| Formula | Space group | Theory | Result |
|---|---|---|---|
| Er1 Pb1 Pd1 | P-62m | DFT-r2SCAN | dNN(Pd–Pb) 2.83 angstrom; dNN(Er–Pd) 3.05 angstrom |
| O2 Sn3 Sr7 | Cmmm | DFT-r2SCAN | dNN(Sr–O) 2.53 angstrom; dNN(Sr–Sn) 3.48 angstrom |
| Ag1 Al3 Ti2 | R-3m | DFT-r2SCAN | dNN(Ag–Al) 2.55 angstrom; smallest titanium–titanium separation d_min 2.94 angstrom |
| Cu1 Hf1 Ir1 Pt1 | Pmmm | DFT-r2SCAN | dNN(Hf–Ir) 2.72 angstrom; dNN(Pt–Cu) 2.72 angstrom |
| Ce2 N6 Nb1 W1 | P21/c | DFT-r2SCAN | dNN(W–N) 2.01 angstrom; dNN(Nb–N) 2.07 angstrom; dNN(Ce–N) 2.35 angstrom |
| CsCl-type osmium monosilicide | - | DFT-r2SCAN | dNN(Os–Si) 2.54 angstrom |
| Au1 Sb1 Se1 | Pmn21 | r2SCAN+rVV10 | dNN(Sb–Se) 2.60 angstrom; dNN(Au–Se) 2.62 angstrom |
| Al3 Mg1 Y1 | Cmcm | DFT-r2SCAN | smallest aluminum–aluminum separation d_min 2.60 angstrom; dNN(Mg–Al) 2.86 angstrom; dNN(Y–Al) 3.12 angstrom |
| At1 Ca2 Na1 O6 | P21/c | DFT-r2SCAN | dNN(At–O) 1.98 angstrom; dNN(Na–O) 2.26 angstrom; dNN(Ca–O) 2.34 angstrom |
| Cd1 Rh2 Th1 | P4/mmm | DFT-r2SCAN | dNN(Rh–Cd) 2.93 angstrom; dNN(Th–Rh) 2.93 angstrom |
| Ti10Ge3As3 | P-62m | DFT-r2SCAN | dNN(Ti–As) 2.56 angstrom; dNN(Ti–Ge) 2.56 angstrom; smallest titanium–titanium separation d_min 2.58 angstrom |
| Rh1 Zn13 | C2/m | DFT-r2SCAN | smallest zinc–zinc separation d_min 2.49 angstrom; dNN(Rh–Zn) 2.54 angstrom |
| P2 Pu1 Rb1 S7 | P21/c | DFT-r2SCAN | dNN(P–S) 2.01 angstrom; dNN(Pu–S) 2.88 angstrom; dNN(Rb–S) 3.38 angstrom |
| CsPbMoF6 | Imma | r2SCAN+U | dNN(Mo–F) 2.05 angstrom; dNN(Pb–F) 2.40 angstrom; dNN(Cs–F) 3.11 angstrom |
| Br2 Cl4 Cs2 Ge1 | I4/mmm | r2SCAN+rVV10 | dNN(Ge–Cl) 2.32 angstrom; dNN(Ge–Br) 2.48 angstrom; dNN(Cs–Cl) 3.63 angstrom |
| Ca4YS5 | I4/mmm | DFT-r2SCAN | dNN(Y–S) 2.78 angstrom; dNN(Ca–S) 2.82 angstrom |
| Au1 Zn2 Zr1 | Cmcm | DFT-r2SCAN | smallest zinc–zinc separation d_min 2.68 angstrom; dNN(Au–Zn) 2.71 angstrom; dNN(Zr–Au) 2.85 angstrom |
| Nb1 Rh5 Zn2 | I4/mmm | DFT-r2SCAN | dNN(Rh–Zn) 2.61 angstrom; dNN(Nb–Rh) 2.70 angstrom; smallest rhodium–rhodium separation d_min 2.70 angstrom |
| F8 I1 K3 | I4/mmm | DFT-r2SCAN | dNN(I–F) 2.13 angstrom; dNN(K–F) 2.68 angstrom |
| Cu8 Ni2 Zn1 | C2/m | DFT-r2SCAN | smallest copper–copper separation d_min 2.49 angstrom; dNN(Ni–Cu) 2.51 angstrom; dNN(Ni–Zn) 2.52 angstrom |
| Ag2 Au1 Ba6 I3 | C2/m | r2SCAN+rVV10 | dNN(Ba–Au) 3.25 angstrom; dNN(Ba–Ag) 3.31 angstrom; dNN(Ba–I) 3.67 angstrom |
| Mo1 O8 P2 | Pnma | DFT-r2SCAN | dNN(P–O) 1.45 angstrom; dNN(Mo–O) 1.66 angstrom |
| As4 Ba1 Cu1 Hf2 | Cmcm | DFT-r2SCAN | dNN(Cu–As) 2.36 angstrom; dNN(Hf–As) 2.68 angstrom; dNN(Ba–As) 3.17 angstrom |
| Co2 Ir1 Zr5 | I4/mcm | DFT-r2SCAN | smallest cobalt–cobalt separation d_min 2.42 angstrom; dNN(Zr–Co) 2.59 angstrom; dNN(Zr–Ir) 2.83 angstrom |
| CuAu4Ge | C2/m | DFT-r2SCAN | dNN(Cu–Au) 2.67 angstrom; dNN(Au–Ge) 2.70 angstrom |
| Ac1 Eu1 Mg2 | P4/mmm | DFT-r2SCAN | dNN(Ac–Mg) 3.54 angstrom; dNN(Eu–Mg) 3.54 angstrom |
| Al16 Pt9 Sr2 | Immm | DFT-r2SCAN | dNN(Pt–Al) 2.50 angstrom; dNN(Sr–Al) 3.34 angstrom |
| MnCl3 | P-1 | r2SCAN+U+rVV10 | dNN(Mn–Cl) 2.27 angstrom |
| Ac2 Bi1 Li1 S5 | Cmc21 | DFT-r2SCAN | dNN(Li–S) 2.36 angstrom; dNN(Bi–S) 2.63 angstrom; dNN(Ac–S) 3.01 angstrom |
| Ba1 I1 Mn1 O2 | Cmcm | r2SCAN+U+rVV10 | dNN(Mn–O) 1.90 angstrom; dNN(Ba–O) 2.70 angstrom; dNN(Mn–I) 3.35 angstrom |
| C15H17ClCuN2O2 | P-1 | r2SCAN+rVV10 | dNN(H–O) 0.98 angstrom; dNN(H–C) 1.08 angstrom; dNN(N–C) 1.29 angstrom; dNN(C–O) 1.31 angstrom; smallest carbon–carbon separation d_min 1.38 angstrom; dNN(Cu–O) 1.91 angstrom |
| Cs2 Se2 Te1 Ti1 | Cmcm | r2SCAN+rVV10 | dNN(Ti–Se) 2.52 angstrom; dNN(Ti–Te) 2.60 angstrom; dNN(Cs–Se) 3.59 angstrom |